At the r2SCAN level, FeCo5B2 [P21] shows a density of 8.226 g/cm³, a mean distance to the nearest neighbour of 2.032 Å, a lattice constant a of 4.394 Å, a lattice constant b of 6.585 Å, a lattice constant c of 5.194 Å and a β of the conventional cell of 91.50 °.
According to HSE06, Ge₄Se₇O [No. 1] has a density of 4.348 g/cm³, a mean distance to the nearest neighbour of 2.203 Å, a lattice constant a of 6.152 Å, a lattice constant b of 6.194 Å, a lattice constant c of 8.636 Å and a mean distance from O to its 2 nearest neighbours of 1.775 Å.